DFT-HSE06 predicts that the C_{O}–Hf_{Zr} pair in monoclinic zirconia (P21/c, no. 14) (charge +3, spin 1/2, on the O site with 3 Zr at a mean 2.09 Å, about C1 symmetry, nucleus: C with 2 O at 1.38 to 1.39 Å, 2 Zr at 2.33 to 2.64 Å and 1 Hf at 2.46 Å, part of the defect and with the most spin) has a ¹³C isotropic hyperfine parameter a_iso of 89.7 MHz, a ¹³C anisotropic hyperfine parameter b (A∥ = a + 2b) of 56.8 MHz, a Voronoi atomic spin population ρ of 0.523 electrons, a PAW-sphere s spin population of the atom of 0.022 electrons and a p-projected spin magnetization within the atom's PAW sphere of 0.282 electrons. r²SCAN+rVV10 gives Si(OEt)4 adsorbed on bare TiN(111), ending in Ti (coverage 0.68 per nm², intact) (remark: this method missed its lab check; the slab's magnetism is unchecked; the slab's magnetism is probably much exaggerated; at best metastable, as a reacted form is lower in r2SCAN+rVV10) an adsorption energy (negative if bound) of -2.65 eV.